Task: estimate the RPA on r2SCAN's orbitals result for an extra Al atom in amorphous SrTiO3 (charge +3, mean over cells) (remark: not checked against measurements; a learned potential made the glass; a lower path may be missing; from 1 of 2 cells).
Answer: correction to the r2SCAN barrier for migrating 10 Å from the lowest-energy site 0.08 eV

Q: What does DFT-r2SCAN give for tin at the niobium position (SnNb) in Nb4N3 in I4/mmm, tetragonal (energetically preferred site among the inequivalent ones) (remark: not checked against measurements)?
A: The Sn impurity formation energy, referenced to bulk Sn and bulk Nb is 4.33 eV.

Task: estimate the DFT-r2SCAN result for a substrate-free layer, 1.68 nm thick, parallel to the (100) plane of PtSi in Pnma, orthorhombic (atomic layers: 24, termination: Si on Pt (both surfaces), as-cut outer layer spacing: 0.96 Å, temperature: 300 K, current direction: [010], projection: atomic spheres).
Answer: layer-resolved ballistic conductance fraction (layer 7 from the top, Pt plane) 5.2 %, layer-resolved ballistic conductance fraction (layer 8 from the top, Si plane) 1.6 %, layer-resolved ballistic conductance fraction (layer 9 from the top, Si plane) 1.6 %, layer-resolved ballistic conductance fraction (layer 10 from the top, Pt plane) 5.5 %, layer-resolved ballistic conductance fraction (layer 11 from the top, Pt plane) 5.3 % and layer-resolved ballistic conductance fraction (layer 12 from the top, Si plane) 1.4 %

Q: What does DFT-r2SCAN give for an O atom (bonded to 4 In; 3.24 Å from the defect) at an O vacancy with one H 2.3 Å away (charge -1; as H on metal; the missing O was bonded to 3 In; the metals nearest to the vacant site are In at 1.3 Å, In at 2.0 Å, In at 2.5 Å, In at 3.7 Å and In at 3.8 Å) in amorphous indium-gallium oxide (3:1 In:Ga) (remark: such values missed their lab check; a learned potential made the glass; the structure isn't a minimum in HSE06; it may ionize in a larger cell; metals trap two of the electrons, and in HSE06 such forms are almost never as stable as charge +1)?
A: The ¹⁷O NMR quadrupolar coupling parameter C_Q is 1.69 MHz and the EFG asymmetry parameter η is 0.35.

Task: estimate the HSE06 on r2SCAN geometries result for an O atom (bonded to 2 In and 1 Ga; 3.96 Å from the defect) at an O vacancy holding one H (charge -1; as H on metal; the missing O was bonded to 1 In, 2 Ga and 1 Zn; nearest metals Ga at 1.8 Å, In at 1.9 Å, Ga at 2.3 Å, Zn at 2.3 Å and Ga at 3.5 Å) in amorphous In-Ga-Zn-O (In:Ga:Zn = 3:2:1) (remark: such values missed their lab check; a learned potential made the glass; metals trap two of the electrons, and in HSE06 such forms are almost never as stable as charge +1).
Answer: ¹⁷O NMR quadrupolar coupling parameter C_Q 2.02 MHz

Q: What does rev-vdW-DF2//r2SCAN+rVV10 give for the reaction OH(surface) + HBr(g) → Br(surface) + H2O(g) on hydroxylated MgO(111), with 13.1 bridging OH per nm², after replacing 9.8 OH per nm² by Br (0.92 nm² cell) (remark: not checked against measurements; a rebuilt layer, which a real surface needn't reach)?
A: The mean ΔE_rxn from zero up to this coverage is 0.33 eV and the mean energy change of the reaction on going from 6.6 nm⁻² to this coverage is 0.44 eV.

Q: What does TASK give for a Si vacancy near the interface of SiO2 on 4H-SiC(1-100) (1.0 Å into the 4H-SiC from interface 1, at a site bonded to 3 C + 1 O) (remark: one site in one model; one charge is only metastable; the defect moves or rebonds away from this site; includes a wider rearrangement of the stack; not converged with the cell's size; the same calculation in HSE06 missed its lab check)?
A: The defect level (+3/+2) above EV of 4H-SiC is -0.37 eV.

Q: What does r2SCAN+rVV10 on r2SCAN geometries give for cleavage through a sheet of Ni on Mo sites in the (001) plane of MoSi2 in I4/mmm (C11b structure, 2.44 Ni per nm² or 1 per 4 primitive cells of the plane, neutral cell, cut between atomic planes 1.33 Å apart, with Si outermost on both sides) (remark: not checked against measurements)?
A: The change in relaxed work of separation per Ni atom (bulk-to-surface segregation energy, negative if embrittling) is -2.19 eV, the relative change in relaxed cleavage energy compared with the pristine crystal is -15.6 % and the ideal work of separation to form two relaxed surfaces is 4.62 J m-2.

Q: What does DFT-HSE06 give for a complex of carbon at the silicon position and titanium at the silicon position (CSi–TiSi) in β-Si3N4 in P63/m, hexagonal (charge +1, spin 1/2, about C1 symmetry, nucleus: N with 2 Si at 1.72 Å and 1 Ti at 1.88 Å, 2.77 Å from the atom with the most spin)?
A: The principal component of A(¹⁴N) with the smallest absolute value is 2.94 MHz, the intermediate-magnitude principal value of the ¹⁴N hyperfine tensor is 3.04 MHz, the largest-magnitude principal value of the ¹⁴N hyperfine tensor is 15.9 MHz and the core contribution to A_iso(¹⁴N) is -4.14 MHz.

Q: What does DFT-r2SCAN give for amorphous Ta3N5 with one added Ni atom (total cell charge +3, mean over cells of the lowest-energy site) (remark: a learned potential made the glass)?
A: The QB(Ni) is 1.03 e and the N↑ − N↓ is 1 μB.

Q: What does DD-PBE0 on HSE06 geometries give for a complex of calcium at the aluminum position and hafnium at the aluminum position (CaAl–HfAl) in wurtzite AlN in P63mc, hexagonal (charge -1, spin 1/2, about C1 symmetry, nucleus: Ca with 4 N at 2.19 to 2.24 Å, part of the defect, 3.11 Å from the atom with the most spin)?
A: The eQV_zz/h for ⁴³Ca is 1.40 MHz and the local spin population from Voronoi analysis is 0.052 electrons.

Q: What does RPBE//rev-vdW-DF2 give for HCl* on Al/Rh-terminated RhAl(110) precovered with 6.9 Cl*/nm² (simulation cell of 1.01 nm² in the surface plane) (remark: the same calculation in rev-vdW-DF2 missed its lab check on clean surfaces; an adsorbed state may be short-lived)?
A: The adsorbate binding energy (negative = attractive) is 0.17 eV.

Q: What does DFT-r2SCAN give for Ti substituting for Ru at the coincidence interface of RuAl(110) with O-terminated α-quartz SiO2(0001) (one solute atom per 1.26 nm², matched at 10:6 surface cells, rotated by 0°, SiO2 strained by 1.1% and -1%) (remark: not checked against measurements; an idealized interface, with no sites tried inside the SiO2; the partner has distorted; may not be fully relaxed; the host has moments that may be an artifact; the interface was relaxed in a higher electronic state; the conductor would break within itself first; the fracture surfaces are metastable; the bare oxygen-rich face may have a lower form)?
A: The surface segregation energy of a substitutional solute from bulk RuAl onto the RuAl fracture surface (< 0 when bound) is -2.21 eV.

Task: estimate the LAK on r2SCAN geometries result for an H atom (neighbours Zn at 1.76 Å (which has 4 O), Zn at 1.78 Å (4 O), In at 2.34 Å (5 O); nearest O at 2.77 and 2.77 Å) at an O vacancy holding one H (charge +1; as H on metal; the missing O was bonded to 1 In and 3 Zn; nearest metals Zn at 1.8 Å, Zn at 2.0 Å, In at 2.4 Å, Zn at 2.5 Å and Zn at 3.0 Å) in amorphous indium-zinc oxide (1:3 In:Zn) (remark: such values missed their lab check, which had only other elements; a learned potential made the glass).
Answer: nuclear quadrupole coupling constant C_Q of ²H -0.030 MHz and EFG asymmetry parameter η 0.78

Task: estimate the r2SCAN molecular dynamics result for one impact of a neutral 5 eV F atom on Si(100)-(2×1) surface with all dimers doubly occupied by F (one per dimer atom) (perpendicular incidence, target point 0.1 Å from the highest Si, line 0.59 Å from F lying 1.5 Å above the top and 0.10 Å from Si lying at the top, substrate at 0 K) (remark: one trajectory, not a mean).
Answer: largest depth attained by F along the inward normal from the uppermost host atom (negative above it) -0.03 Å, minimum projectile–F distance along the trajectory 1.49 Å and minimum projectile–Si distance along the trajectory 1.39 Å

Task: estimate the CCSD(T)//ωB97X-D3(BJ) result for electron-impact ionization of the gaseous tetrahydrofuran adduct of AlF3 with loss of neutral THF, giving AlF3⁺ and 2 electrons (thf: tetrahydrofuran) (remark: not checked against measurements).
Answer: reaction threshold energy from thermochemistry at 0 K 16.25 eV

Q: What does HSE06-D3(BJ)//r2SCAN+rVV10 with a ωB97M-V cluster correction give for the reaction SnCl2(g) + H* → SnHCl2* (insertion in a surface bond) at a surface Ge atom on hydrogen-terminated Ge(001)-2×1 surface (2.56 nm² slab cell) (remark: not checked against measurements)?
A: The adsorption energy before reaction, E(adsorbed) − E(separated) is -0.81 eV and the reaction energy relative to the separated reactants is -0.74 eV.

Q: What does rev-vdW-DF2 give for solid Fe(C12H13)(C5H5) (C12H13 has SMILES C1=CC(CCc2ccc[cH-]2)=CC1) (molecular crystal, space group P21/c, 4 formula units per primitive cell, an ordered model of a disordered crystal)?
A: The dens. is 1.456 g/cc and the lattice parameter along the unique axis is 7.419 Å.

Task: estimate the r2SCAN+rVV10 result for one He atom in As2Se3 glass (closest guest–host pair He···As at 2.68 Å, in one cell's bottleneck centred 2.32 Å from the nearest atom of the glass without the guest) (remark: not checked against measurements; a learned potential made the glass).
Answer: Ea for permeation (highest transition state on the easiest route through the glass vs. the free gas) 0.43 eV, migration energy Em (deepest site to the peak of the lowest-barrier path across the glass) 0.43 eV and zero-point energy (ZPE) correction to the energy barrier for permeation 0.04 eV

Q: What does ωB97M-V//ωB97X-D3(BJ) give for the gas-phase protolysis MoCp2Cl2 + CH3OH → Mo(CH3O)Cp2Cl + HCl (remark: this method missed its lab check on transition metals' reaction enthalpies)?
A: The enthalpy of reaction at 298 K is 67.4 kJ mol⁻¹, the reaction Gibbs energy ΔrG at 100 °C and 1 bar is 80.6 kJ mol⁻¹, the reaction Gibbs energy ΔrG at 200 °C and 1 bar is 83.9 kJ mol⁻¹, the reaction Gibbs energy ΔrG at 300 °C and 1 bar is 87.0 kJ mol⁻¹ and the reaction Gibbs energy ΔrG at 400 °C and 1 bar is 89.9 kJ mol⁻¹.

Task: estimate the DFT-HSE06 result for a Ga vacancy near the interface of Al2SiO5 on GaN(0001) (1.5 Å into the GaN from interface 2, the N face, (000-1), of GaN against Al2SiO5, at a site bonded to 4 N) (remark: one site in one model; the defect moves or rebonds away from this site; this method missed its lab check; includes rebonding).
Answer: mass-weighted structural difference between the equilibrium geometries in charge states +1 and -1 15.3 amu^½ Å

Q: What does r2SCAN+rVV10 give for the reaction Hf(Me2amd)2* + F* + H(Me2amd)(g) → Hf(Me2amd)3* + HF(g) (Me2amd = N,N'-dimethylacetamidinate) at a top Hf atom (originally bonded to 6 F) on HfF4(-111) slab (lateral cell area of 1.78 nm²) (remark: not checked against measurements; a state may be metastable)?
A: The ligand-uptake reaction energy is 1.27 eV.

Q: What does DFT-HSE06 give for interstitial hydrogen near the SiO2-on-Si0.75Ge0.25(110) interface, Si0.75Ge0.25 strained to Si (9.5 Å from interface 2 inside Si0.75Ge0.25, charge-dependent bonding: 2 Si at +1, 1 Si at -1) (remark: one site in one model)?
A: The spin-only total magnetic moment of the supercell, charge state +1 is 0.00 μB, the closest-neighbor bond length of the H atom, to Si, charge state +1 is 1.595 Å and the IAO-based partial atomic charge on H at total charge +1 is -0.13 e.

Task: estimate the PBE0-D3(BJ)/SMD//B3LYP-D4 result for the aqueous cleavage of the Si-N bond of Si(OH)3-NHSi(NH2)3 (a cluster model of silicon nitride) by water (helped by H3PO4) (3 further explicit waters, etchant at 1 mol/L, associative path) (remark: this method missed its lab check).
Answer: Gibbs free energy of association of the separated reactants into the reactant complex at 25 °C -33.8 kJ mol⁻¹, G(TS1) − G(separated reactants) for Si–O formation at 25 °C 25.3 kJ mol⁻¹, relative free energy ΔG of the adduct IM1 at 25 °C (separated reactants taken as zero) 20.4 kJ mol⁻¹, relative Gibbs energy of the adduct INT2 (25 °C, separated reactants as zero) 32.2 kJ mol⁻¹, G_rel of the 3rd TS (H transfer, T = 25 °C, zero at separated reactants) 33.8 kJ mol⁻¹ and ΔG(separated reactants → adduct IM3) at 25 °C 12.5 kJ mol⁻¹